reconstructed bare monoclinic HfO$_2$(001) with O then replaced by 2 Cl at 5.7 per nm², recoil ejection of HfCl4 from the surface, E$_{kick}$ = 6.713 eV away from the surface along its normal, on HfCl$_4$ as a whole incl. bridging ligands, single run, 2 Hf-O and 3 Cl-Hf anchoring bonds, Hf 2.26 Å below the topmost atom, 1.06 nm² cell, 0 K
functional: r2SCAN molecular dynamics
remark: may be off, as the trajectory didn't conserve energy well
potential energy gained by the system at time 806.02 fs: 4.38 eV
potential energy gained by the system at time 893.02 fs: 4.71 eV
potential energy gained by the system at time 980.01 fs: 4.24 eV
potential energy gained by the system at time 1064.01 fs: 4.64 eV

Si(100)-(2×1), with one H on each dimer atom, then modified (added HCl: 5.1 per nm²), recoil ejection of SiH3 from the surface, kick along the outward normal to the group SiH3 as a whole, which has 1 Si-Si bond to the surface and whose Si lies 2.39 Å below the highest atom, 1.18 nm² cell at 0 K, one trajectory after a recoil of 4.047 eV
functional: r2SCAN molecular dynamics
potential energy gained by the system at time 10.43 fs: 0.69 eV
potential energy gained by the system at time 23.01 fs: 1.69 eV
potential energy gained by the system at time 38.41 fs: 2.51 eV
potential energy gained by the system at time 62.61 fs: 3.13 eV
potential energy gained by the system at time 97.7 fs: 3.31 eV
potential energy gained by the system at time 147.89 fs: 3.09 eV